Simulation summary

compound & case & theory & remark & isotropic ¹⁷⁷Hf hyperfine coupling a [MHz] & axial ¹⁷⁷Hf hyperfine coupling b (A∥ = a + 2b) [MHz] \\
\hline
m-hafnium oxide & F in an interstitial position paired with O-site F, charge -1, spin 1/2, on the O site with 3 Hf at a mean 2.08 Å, about C1 symmetry, nucleus: Hf with 7 O at 2.04 to 2.21 Å, 4.06 Å from the atom with the most spin & r2SCAN on HSE06 geometries & hardly checked against measurements for such a metal; the orbital term is left out, and may be large; the isotropic part lacks core polarization & 19.2 & -0.78 \\